First-principles data

formula  symmetry  case  theory  result
BaTiSe3  P63/mmc  -  PBEsol+DMFT  largest paramagnetic-state d-shell local moment at long times 0.054 Bohr magnetons; maximum instantaneous local moment of a d shell 1.468 Bohr magnetons; mass enhancement m*/m 1.053
tetragonal Ru2NiAl3  P4/mmm  in the Fe2NiAl3 lattice  PBEsol+DMFT  largest paramagnetic-state d-shell local moment at long times 0.080 Bohr magnetons; maximum instantaneous local moment of a d shell 1.328 Bohr magnetons; mass enhancement m*/m 1.135
Hf5Mn4Ru  P4/mmm  -  PBEsol+DMFT  largest paramagnetic-state d-shell local moment at long times 0.738 Bohr magnetons; maximum instantaneous local moment of a d shell 2.016 Bohr magnetons; mass enhancement m*/m 1.542
TiNi2In  P4/mmm  -  PBEsol+DMFT  largest paramagnetic-state d-shell local moment at long times 0.093 Bohr magnetons; maximum instantaneous local moment of a d shell 1.609 Bohr magnetons; mass enhancement m*/m 1.249
trigonal Rb2NaCoH6  P-3m1  -  PBEsol+DMFT  largest paramagnetic-state d-shell local moment at long times 0.010 Bohr magnetons; maximum instantaneous local moment of a d shell 1.163 Bohr magnetons
hexagonal Fe3InSn2  P6/mmm  under an applied pressure of 16 GPa  PBEsol+DMFT  largest paramagnetic-state d-shell local moment at long times 1.274 Bohr magnetons; maximum instantaneous local moment of a d shell 2.011 Bohr magnetons; mass enhancement m*/m 3.243
monoclinic C10H24N2NiO6  C2  under an applied pressure of 1 GPa  PBEsol+DMFT  largest paramagnetic-state d-shell local moment at long times 1.851 Bohr magnetons; maximum instantaneous local moment of a d shell 1.891 Bohr magnetons
L12 titanium trialuminide  -  -  PBEsol+DMFT  largest paramagnetic-state d-shell local moment at long times 0.165 Bohr magnetons; maximum instantaneous local moment of a d shell 1.656 Bohr magnetons; mass enhancement m*/m 1.128
rhombohedral Fe2Sb3  R-3c  -  PBEsol+DMFT  largest paramagnetic-state d-shell local moment at long times 0.432 Bohr magnetons; maximum instantaneous local moment of a d shell 1.743 Bohr magnetons; mass enhancement m*/m 1.509
rhombohedral CaSb2RuO6  R3  uniaxial strain ∥ [0001]: -4.5%, transverse dimensions constant  PBEsol+DMFT  largest paramagnetic-state d-shell local moment at long times 1.682 Bohr magnetons; maximum instantaneous local moment of a d shell 2.021 Bohr magnetons
orthorhombic Mg3MnO4  Cmmm  in the Mg3CuO4 lattice  PBEsol+DMFT  largest paramagnetic-state d-shell local moment at long times 4.825 Bohr magnetons; maximum instantaneous local moment of a d shell 4.842 Bohr magnetons
orthorhombic Pd2PtCo5  Cmmm  -  PBEsol+DMFT  largest paramagnetic-state d-shell local moment at long times 1.620 Bohr magnetons; maximum instantaneous local moment of a d shell 1.896 Bohr magnetons; mass enhancement m*/m 5.543